When Mg6MnGa2 (P-62m, #189) is calculated with r²SCAN (remark: not the ground state), the energy of formation is -0.03 eV/atom.
When ordered Mg3Pd4Sb0.5As0.5 (P2/m, #10) is calculated with GGA-PBEsol, the energy of formation is -0.65 eV/atom.